Relaxed structures from a DFT study of K on Sn's site in Zn2SnO4 (P4122)

They can include metastable forms and reference structures, such as a clean host or a free molecule. Learned potentials proposed many of the starting structures, and made any amorphous part.

A periodic cell (KO64Sn15Zn32, net moment 3 μB), relaxed in HSE06:
112
Lattice="6.133 6.133 -8.6148 6.133 -6.133 -8.6148 -6.133 6.133 -8.6148" pbc="T T T"
Zn 4.751 6.137 -23.721
O 6.039 4.55 -23.607
O 4.535 3.224 -21.641
O 4.553 6.077 -21.607
O 7.722 3.203 -21.466
Zn 6.099 4.738 -21.518
Zn 4.582 7.683 -20.468
O 2.946 4.57 -19.48
O 6.187 1.585 -19.355
Sn 7.571 3.074 -19.407
O 6.212 4.568 -19.448
O 9.047 1.592 -19.308
O 2.944 7.733 -19.294
Zn 4.593 4.549 -18.287
O 1.363 3.007 -17.358
O 7.691 0.106 -17.291
O 7.745 2.962 -17.344
O 1.566 6.204 -17.294
O 1.598 9.024 -17.325
O 10.691 0.105 -17.192
K 3.055 1.208 -17.196
Zn 6.143 1.525 -17.244
Sn 9.194 1.458 -17.243
O 4.58 6.2 -17.17
Sn 3.073 7.532 -17.24
O 4.746 3.005 -17.093
Zn 1.523 4.549 -16.201
Zn 1.514 10.534 -16.062
O 9.343 1.595 -15.178
O 3.198 7.735 -15.182
O -0.065 1.577 -15.132
O 6.084 1.607 -15.107
Sn -1.441 3.076 -15.083
Sn 4.758 3.149 -15.115
Zn -1.377 6.138 -15.087
Zn 4.774 6.171 -15.07
O -0.076 7.721 -15.138
Sn -1.463 9.2 -15.073
O 3.194 -1.557 -15.01
O 9.334 -1.565 -14.996
Zn 4.878 0.028 -14.98
O 3.197 4.529 -15
O -0.077 4.566 -15.018
O 6.113 4.627 -15.003
O 3.286 1.538 -14.796
Zn 7.723 1.576 -13.986
Zn 1.548 7.679 -14.007
Zn 1.438 1.56 -13.895
O 4.531 -2.904 -13.049
O 4.548 -0.05 -12.973
O -1.582 3.2 -13.022
O 4.582 3.234 -13.033
O -1.56 6.059 -12.994
O 4.556 6.077 -12.995
O 7.68 -2.867 -12.864
Sn 3.05 -1.432 -12.936
Zn 6.143 -1.42 -12.903
Sn 9.189 -1.423 -12.927
O 1.548 -0.085 -12.858
O 7.698 -0.049 -12.881
Sn 3.074 4.7 -12.944
Zn 0.011 4.762 -12.945
Zn 6.135 4.751 -12.924
O 1.584 6.065 -12.882
O 1.593 3.215 -12.829
O 7.738 3.216 -12.82
Zn -1.612 7.701 -11.857
Zn 4.555 7.707 -11.871
Zn 4.604 1.596 -11.847
O -3.327 7.692 -10.951
O 2.938 -1.582 -10.883
O 6.203 -1.55 -10.863
O -3.166 4.557 -10.867
O 0.108 4.553 -10.861
O 2.954 4.556 -10.88
O 6.161 -4.53 -10.764
Sn 7.603 -3.063 -10.751
Zn 1.387 -0.004 -10.762
Zn 7.512 0.006 -10.78
Sn 1.478 3.072 -10.778
Sn 7.596 3.092 -10.763
O 6.237 4.595 -10.82
Zn 1.371 6.153 -10.775
O 0.09 1.591 -10.733
O 2.953 1.593 -10.689
O 6.22 1.604 -10.726
Zn -1.508 4.403 -9.804
Zn 4.603 -1.546 -9.714
Zn 4.593 4.61 -9.699
O -4.934 5.894 -8.75
Zn 6.114 -4.614 -8.67
O 1.586 0.093 -8.682
O 1.6 2.948 -8.722
O 4.566 0.084 -8.577
Zn 0.012 1.386 -8.621
Zn 6.137 1.387 -8.625
Sn 3.079 1.455 -8.627
O 4.511 -3.175 -8.525
O -1.58 2.89 -8.539
O 4.554 2.951 -8.526
O -1.206 5.899 -8.479
Zn 1.577 -1.528 -7.552
Zn 1.579 4.603 -7.562
O 3.197 1.595 -6.568
O -0.066 1.608 -6.52
Sn -1.448 3.082 -6.488
O 3.213 -1.581 -6.382
O -0.06 4.561 -6.434
Zn 1.559 1.597 -5.371
Sn 3.081 -1.432 -4.328
O 1.565 -0.095 -4.346
Zn 1.384 0.109 -2.311

A periodic cell (KO64Sn15Zn32, charge +3), relaxed in DD-RSH-CAM:
112
Lattice="6.133 6.133 -8.6148 6.133 -6.133 -8.6148 -6.133 6.133 -8.6148" pbc="T T T"
Zn 4.718 6.131 -23.745
O 4.489 3.234 -21.661
O 4.551 6.089 -21.651
Zn 6.095 4.749 -21.539
O 7.713 3.189 -21.437
O 2.926 4.576 -19.567
O 6.221 4.574 -19.474
Sn 7.551 3.069 -19.374
O 6.174 1.585 -19.341
O 9.026 1.591 -19.267
O 2.929 7.73 -19.315
Zn 4.583 4.799 -18.483
Zn 5.945 1.166 -17.372
O 1.612 9.027 -17.351
O 7.66 0.057 -17.295
O 7.656 2.948 -17.343
O 1.598 6.235 -17.293
Sn 3.1 7.584 -17.276
O 10.623 0.111 -17.198
Sn 9.069 1.457 -17.207
O 4.563 6.235 -17.186
O 2.8 3.146 -17.057
O 4.191 3.219 -17.13
O 2.493 1.933 -16.542
Zn 1.594 4.996 -15.842
Zn 1.431 9.564 -15.458
O -0.086 1.604 -15.297
Zn 4.851 -0.072 -15.171
O 5.962 1.619 -15.232
O 9.304 1.614 -15.19
O 2.96 1.841 -15.234
O 3.112 7.753 -15.185
Sn -1.478 3.092 -15.107
Sn 4.708 3.129 -15.061
O 6.055 4.569 -15.061
Zn 4.753 6.142 -15.057
Zn -1.405 6.151 -15.082
O 0.044 7.854 -15.128
Sn -1.507 9.206 -15.082
O -0.084 4.574 -15.027
O -0.109 10.667 -15.025
O 3.26 4.642 -14.881
Zn 7.636 1.582 -14.031
Zn 1.348 1.565 -13.896
Zn 1.569 7.579 -13.808
O 4.542 -0.081 -13.076
O -1.571 3.192 -13.067
O 4.554 -2.941 -12.991
Zn 6.126 -1.404 -12.955
Sn 9.18 -1.38 -13.013
O 4.563 3.177 -13.039
Sn -3.04 4.677 -12.956
Zn 6.161 4.731 -12.96
O -1.561 6.046 -13.009
O 7.706 -2.893 -12.948
Sn 3.07 -1.449 -12.914
O 1.564 -0.097 -12.9
O 7.67 -0.059 -12.915
Zn -0.012 4.704 -12.892
O 4.594 6.042 -12.896
O 1.607 3.196 -12.813
O 7.708 3.231 -12.844
Sn 3.118 4.662 -12.842
O 1.594 5.973 -12.821
Zn 4.591 1.516 -11.871
Zn -1.549 1.566 -11.862
Zn -1.624 7.683 -11.842
Zn 4.536 7.696 -11.817
Sn 7.687 -3.094 -10.963
O 2.927 -1.591 -10.885
O -3.192 4.561 -10.897
O 6.304 -1.651 -10.766
Zn 1.415 0.003 -10.781
Zn 7.529 0.005 -10.805
O 6.235 1.598 -10.756
Sn 1.467 3.037 -10.77
Sn 7.599 3.088 -10.796
O 0.121 4.525 -10.84
O 2.964 4.5 -10.834
Zn 1.389 6.111 -10.754
O -3.329 7.674 -10.835
O 0.092 1.565 -10.746
O 2.951 1.566 -10.692
O 6.324 4.664 -10.745
O 6.273 -4.517 -10.585
Zn 4.589 -1.528 -9.715
Zn -1.457 4.534 -9.689
Zn 4.613 4.578 -9.681
Zn 5.828 -4.604 -8.723
O 1.598 0.091 -8.684
Sn 3.09 1.436 -8.651
Zn 6.126 1.403 -8.687
O 1.602 2.896 -8.728
O 4.594 0.093 -8.567
Zn 0.02 1.398 -8.62
O 4.464 -3.163 -8.534
O -1.578 2.891 -8.498
O 4.562 2.917 -8.519
O -1.543 6.005 -8.473
K -3.981 5.654 -8.389
Zn 1.567 -1.533 -7.572
Zn 1.518 4.547 -7.576
O 3.243 1.564 -6.594
O -0.113 1.548 -6.516
O 3.215 -1.584 -6.385
Sn -1.452 3.032 -6.443
O -0.07 4.484 -6.389
O 3.191 4.569 -6.423
O -3.02 4.392 -6.318
Zn 1.562 1.561 -5.49
O 1.584 -0.105 -4.42
Zn 1.441 0.121 -2.483

A periodic cell (KO64Sn15Zn32, charge -1, net moment 2 μB), relaxed in DD-RSH-CAM:
112
Lattice="6.133 6.133 -8.6148 6.133 -6.133 -8.6148 -6.133 6.133 -8.6148" pbc="T T T"
Zn 4.764 6.15 -23.713
O 4.533 3.224 -21.659
O 4.556 6.057 -21.603
Zn 6.121 4.743 -21.525
O 7.724 3.2 -21.441
O 2.952 4.561 -19.495
O 6.232 4.568 -19.45
Sn 7.571 3.07 -19.393
O 6.196 1.59 -19.347
O 9.043 1.596 -19.288
O 2.95 7.749 -19.279
Zn 4.609 4.554 -18.274
O 1.359 3.035 -17.389
O 7.706 0.122 -17.28
K 3.074 1.245 -17.251
O 7.761 2.955 -17.344
O 1.571 6.229 -17.294
O 1.597 9.032 -17.337
O 10.7 0.119 -17.191
Zn 6.158 1.546 -17.192
Sn 9.204 1.461 -17.238
O 4.567 6.228 -17.176
Sn 3.069 7.552 -17.234
O 4.783 3.031 -17.085
Zn 1.53 4.555 -16.197
Zn 7.655 4.591 -16.144
Zn 1.516 10.531 -16.045
O 9.362 1.595 -15.185
O 3.188 7.75 -15.191
O -0.061 1.591 -15.127
O 6.097 1.604 -15.096
Sn -1.433 3.07 -15.08
Sn 4.667 3.072 -15.09
Zn -1.393 6.134 -15.089
Zn 4.749 6.138 -15.076
O -0.096 7.729 -15.135
Sn -1.477 9.202 -15.078
O 3.179 -1.582 -14.972
O 9.329 -1.575 -14.985
O 6.02 -1.546 -15.034
O -0.094 4.568 -15.023
O 3.188 4.558 -14.977
O 6.047 4.576 -14.995
O -0.112 10.674 -14.999
Zn 4.748 0.101 -14.918
O 3.349 1.568 -14.86
Zn 1.611 1.561 -13.993
Zn 7.716 1.564 -13.994
Zn 1.543 7.674 -13.997
O 4.512 -2.929 -13.05
O -1.586 3.2 -13.031
O 4.586 3.273 -12.99
O -1.569 6.035 -12.998
O 4.542 6.074 -12.985
O 7.685 -2.86 -12.87
Sn 3.062 -1.448 -12.908
Zn 6.152 -1.41 -12.915
Sn 9.197 -1.433 -12.925
O 1.574 -0.097 -12.861
O 4.577 -0.123 -12.884
O 7.729 -0.059 -12.872
Zn 0.017 4.74 -12.947
Sn 3.074 4.701 -12.931
Zn 6.119 4.726 -12.939
O 1.58 6.055 -12.868
O 1.605 3.223 -12.815
O 7.76 3.202 -12.809
Zn -1.538 1.543 -11.859
Zn 4.598 1.587 -11.872
Zn -1.606 7.694 -11.868
Zn 4.555 7.699 -11.863
O -3.347 7.703 -11.008
O 2.929 -1.601 -10.869
O 6.222 -1.557 -10.858
O -3.175 4.549 -10.885
O 0.116 4.54 -10.858
O 2.941 4.558 -10.873
O 6.173 -4.528 -10.763
Sn 7.602 -3.059 -10.768
Zn 1.398 0.002 -10.769
Zn 7.522 0.001 -10.779
Sn 1.482 3.069 -10.779
Sn 7.597 3.088 -10.768
O 6.251 4.586 -10.827
Zn 1.37 6.152 -10.759
O 0.1 1.596 -10.722
O 2.943 1.6 -10.669
O 6.234 1.607 -10.727
Zn -1.511 4.398 -9.812
Zn 4.613 -1.543 -9.713
Zn 4.599 4.618 -9.706
Zn 6.125 -4.585 -8.653
O 1.582 0.103 -8.666
O 1.599 2.949 -8.726
O -4.913 5.915 -8.737
O 4.554 0.102 -8.575
Zn 0.006 1.399 -8.613
Zn 6.131 1.399 -8.63
Sn 3.069 1.461 -8.62
O 4.513 -3.178 -8.513
O -1.592 2.899 -8.522
O 4.54 2.948 -8.517
O -1.21 5.908 -8.501
Zn 1.539 4.619 -7.538
O 3.194 1.6 -6.573
O -0.096 1.609 -6.515
Sn -1.46 3.09 -6.476
O 3.207 -1.602 -6.373
Zn 1.541 1.586 -5.369
O 1.561 -0.122 -4.357
Sn 3.076 -1.447 -4.334
Zn 1.387 0.103 -2.322

A periodic cell (KO64Sn15Zn32, net moment 3 μB), relaxed in DD-RSH-CAM:
112
Lattice="6.133 6.133 -8.6148 6.133 -6.133 -8.6148 -6.133 6.133 -8.6148" pbc="T T T"
Zn 4.738 6.135 -23.722
O 4.53 3.223 -21.654
O 4.551 6.057 -21.605
O 7.732 3.206 -21.457
Zn 6.104 4.723 -21.521
Zn 4.582 7.674 -20.47
O 2.946 4.56 -19.491
O 6.205 1.595 -19.357
Sn 7.581 3.075 -19.408
O 6.232 4.564 -19.45
O 9.044 1.596 -19.297
O 2.945 7.744 -19.283
Zn 4.604 4.564 -18.289
O 1.355 3.02 -17.373
O 7.752 2.961 -17.355
O 7.692 0.12 -17.287
O 1.575 6.225 -17.294
O 1.603 9.028 -17.337
O 10.685 0.119 -17.196
K 3.057 1.242 -17.191
Sn 9.191 1.461 -17.244
Zn 6.155 1.552 -17.243
O 4.574 6.223 -17.173
Sn 3.074 7.548 -17.24
O 4.758 3.024 -17.078
Zn 1.513 4.56 -16.204
Zn 1.514 10.521 -16.046
O 9.338 1.602 -15.192
O 3.197 7.748 -15.194
O -0.096 1.586 -15.129
O 6.062 1.611 -15.103
Sn -1.459 3.079 -15.084
Sn 4.765 3.164 -15.114
Zn -1.388 6.139 -15.087
Zn 4.759 6.174 -15.07
O -0.09 7.727 -15.137
Sn -1.47 9.2 -15.075
O 3.205 -1.562 -14.995
O 9.338 -1.572 -14.985
Zn 4.888 0.016 -14.966
O 3.205 4.529 -14.992
O -0.098 4.56 -15.021
O 6.106 4.632 -14.999
O -0.108 10.674 -14.995
O 3.269 1.565 -14.798
Zn 7.718 1.567 -13.985
Zn 1.543 7.672 -14.004
Zn 1.391 1.554 -13.873
O 4.522 -2.915 -13.056
O 4.565 3.224 -13.051
O 4.555 -0.079 -12.962
O -1.593 3.199 -13.033
O -1.57 6.039 -12.994
O 4.546 6.057 -12.995
O 7.693 -2.872 -12.853
Sn 3.061 -1.441 -12.931
Zn 6.149 -1.433 -12.9
Sn 9.192 -1.434 -12.926
O 1.56 -0.103 -12.859
O 7.713 -0.065 -12.881
Sn 3.072 4.689 -12.946
Zn 6.134 4.745 -12.922
Zn 0.008 4.75 -12.947
O 1.587 6.046 -12.885
O 1.596 3.213 -12.818
O 7.745 3.212 -12.814
Zn -1.612 7.695 -11.861
Zn 4.558 7.696 -11.869
Zn 4.611 1.578 -11.848
O 2.938 -1.591 -10.891
O 6.222 -1.558 -10.862
O -3.172 4.545 -10.881
O 0.123 4.545 -10.86
O 2.952 4.547 -10.893
O -3.329 7.695 -10.943
O 6.173 -4.53 -10.766
Sn 7.608 -3.067 -10.756
Zn 1.399 -0.003 -10.764
Zn 7.526 0.001 -10.78
Sn 1.487 3.073 -10.777
Sn 7.599 3.089 -10.768
O 6.248 4.583 -10.833
Zn 1.377 6.154 -10.777
O 0.106 1.598 -10.738
O 2.953 1.601 -10.679
O 6.237 1.605 -10.727
Zn -1.506 4.387 -9.821
Zn 4.612 -1.541 -9.716
Zn 4.601 4.615 -9.707
Zn 6.097 -4.587 -8.674
O 1.592 0.111 -8.684
O 1.608 2.947 -8.733
O -4.926 5.918 -8.724
O 4.561 0.101 -8.578
Zn 0.013 1.398 -8.621
Zn 6.138 1.398 -8.626
Sn 3.081 1.464 -8.629
O 4.5 -3.177 -8.516
O -1.584 2.895 -8.526
O 4.547 2.95 -8.517
O -1.209 5.92 -8.501
Zn 1.574 -1.518 -7.555
Zn 1.573 4.604 -7.555
O 3.2 1.603 -6.58
O -0.082 1.61 -6.519
Sn -1.45 3.08 -6.483
O 3.21 -1.588 -6.373
O -0.066 4.545 -6.418
Zn 1.555 1.589 -5.374
Sn 3.075 -1.442 -4.33
O 1.572 -0.108 -4.343
Zn 1.389 0.104 -2.315
